Calculated properties

| crystal | symmetry | case | method | remark | result | expt. |
|---|---|---|---|---|---|---|
| Mg₃Pt₂In₂ intermetallic | R3̄m | - | rSCAN | - | density of states within about 0.2 eV of the Fermi energy 0.278 states/eV per atom | - |
| CaCd2P2 | P-3m1 | +1% biaxial strain in the (0001) plane | PBEsol | without LO-TO splitting | highest phonon wavenumber at q = 0 (without LO–TO splitting) 252 cm^-1 | - |
| Mg2ScNi9 | R-3m | -1% biaxial strain in the (0001) plane | r2SCAN | - | volume 12.4 Å3/atom | - |
| Zr₈Ag₄Zn₃Hg intermetallic | Immm | - | MACE-MPA-0 (machine-learned potential) | - | K_0 98 GPa | - |
| SiSn | I-4m2 | - | GFN1-xTB (tight binding) | - | volume 18.9 Å3/atom | - |
| LiF2H | R-3m | - | r2SCAN | - | direction-averaged hole mass m_h (harmonic mean) 3.762 mₑ | - |
| La₂Pt₂In intermetallic | P4/mbm | - | r2SCAN | - | Voigt–Reuss–Hill shear modulus 30.97 GPa; VRH Young's modulus 83.19 GPa; second-order elastic constant C11 114.4 GPa; second-order elastic constant C12 74.54 GPa; second-order elastic constant C13 72.20 GPa; second-order elastic constant C33 128.0 GPa | - |
| RuCo3 | P-6m2 | - | rVV10 | - | volume 11.9 Å3/atom | - |
| Mn₃Pd intermetallic | P4̄m2 | - | PBEsol | - | volume 12.8 Å3/atom | - |
| Li₁₀SiP₂Se₁₂ | P4₂mc | +0.5% uniaxial strain along [100] | PBEsol | - | strain-induced change in total energy 0.046 meV atom⁻¹; σ (uniaxial, tension positive) 0.136 GPa | - |
| ScTe2 | Immm | +1.5% uniaxial strain along [010] | HSE06 | - | density of states within about 0.2 eV of the Fermi energy 0.238 states/eV per atom | - |
| Ti₆IrBi intermetallic | Pm3̄ | at 6 GPa | r2SCAN | - | volume 16.3 Å3/atom | - |
| gallium nitride GaN | P4₂/mnm | - | LDA | - | direction-averaged hole mass m_h (harmonic mean) 0.810 mₑ | GaN (P63mc): hole mass = 0.6 m_e (300 K) |
| Sn₃SeTe₂ | P3̄m1 | - | WC | - | volume 29.3 Å3/atom | - |
| sodium lithium nickel hydride Na₂LiNiH₆ | Fm3̄m | at 3 GPa | LDA | - | calculated E_gap 0.00 eV | - |
| Ta3Nb2CrC6 | P3m1 | -1.5% uniaxial strain along [1-100] | LDA | - | density of states within about 0.4 eV of the Fermi energy 0.413 states/eV per atom; spin polarization ratio near the Fermi energy 17.01 %; highest spin magnetic moment among all atomic sites 1.544 μB | - |
| Zr2TiCo3Cu6 | Cmmm | - | MS-PBEl | doubtful: it includes the strain energy of another functional's geometry | total-energy difference E − E(ordered Fmmm) -0.350 meV atom⁻¹ | - |
| Li₂CdSiSe₄ | Pmn2₁ | - | r2SCAN | - | theoretical density 4.059 g/cm^3; ⟨d_NN⟩ 2.381 Å; a 8.042 Å; lattice constant b 7.147 Å; c-axis lattice parameter 6.695 Å; average distance from the Li site to its 4 nearest neighbors 2.538 Å | - |
| Al3W3Mo2 | Cmm2 | - | PBEsol | - | density of states within about 0.2 eV of the Fermi energy 0.462 states/eV per atom | - |
| C₆H₁₄N₂ | P2₁/c | +0.75% biaxial strain in the (001) plane | HSE06+D3 | - | longest C bond length in the first coordination shell 1.105 Å | - |
| scandium bismuth selenide Sc₄BiSe₃ | I4/mmm | - | HSE06 | - | calculated E_gap 0.00 eV | - |
| Ba₂Pt₄Sn₃Bi intermetallic | P4̄m2 | - | r2SCAN | - | volume 24.8 Å3/atom | - |
| zirconium tantalum carbide Zr₄TaC₅ | I4/m | - | PET-OMat-S (machine-learned potential) | - | wavenumber of the lowest-lying optical phonon at the Brillouin zone centre (negative if imaginary) 138.0 cm^-1 | - |
| PbHg₅S₄Se₂ | P3m1 | - | TPSS | doubtful: it includes the strain energy of another functional's geometry | heat of formation -0.14 eV per atom | - |
| AuSe₂Br₆ | P1̄ | at 4 GPa | r2SCAN+D4 | - | density of states within about 0.2 eV of the Fermi energy 0.302 states/eV per atom | - |
| Au₂Te₂Se | C2/m | - | revTPSS | - | calculated E_gap 0.00 eV | - |
| lithium silver iodide Li₃AgI₄ | Amm2 | - | rev-vdW-DF2 | doubtful: it includes the strain energy of another functional's geometry | heat of formation -1.21 eV per atom | - |
| thallium gallium oxide TlGaO₂ | Ima2 | - | MACE-MPA-0 (machine-learned potential) | - | K_0 63 GPa | - |
| Ga₂Al₄N₅As | P3m1 | - | HSE06 | - | density of states within about 0.4 eV of the Fermi energy 0.110 states/eV per atom | - |
| gold aluminum gallium oxide Au₂AlGaO₄ | R3̄m | - | LDA | - | second-order elastic constant C33 529.4 GPa; second-order elastic constant C44 33.02 GPa; Poisson's ratio (Hill) 0.342; v_L (polycrystal) 5.370 km/s; transverse wave speed c_T in a polycrystalline solid 2.633 km/s; Θ_D (elastic) 393.1 K | - |
| Cs₂InH₄F | P4/mmm | - | r2SCAN | - | volume 22.9 Å3/atom | - |
| B2 RhAl | - | - | TPSS | - | density of states within about 0.2 eV of the Fermi energy 0.291 states/eV per atom; average v_F 5.421 10⁵ m/s | - |